Ta2NbN3 in P-6, #174, Ti-on-Nb substitution, dopant: Ti, 25% by DFT (PBE) -> DOS within ~0.4 eV of E_F 0.095 states/eV per atom
Ti2W2AlC3 in P3m1, Ge substituting for Al (next to 6 Al and 6 Ti), 25% Ge by DFT (PBEsol) -> DOS within ~0.4 eV of E_F 0.323 states/eV per atom